optB88-vdW run on SnSi5C6 [P3m1], Sb atom occupying a Si lattice site (site 2 of 5), on 1 of 20 sublattice sites (remark: doubtful) finished: total spin magnetic moment of the cell = 0.001 μ_B, maximum spin magnetic moment on a single atom = 0.000 μ_B
PBEsol+D3(BJ) run on PbSiGe2 [R3m], (11-20) surface, 4.2 Å film finished: ionization potential (IP) = 4.7 eV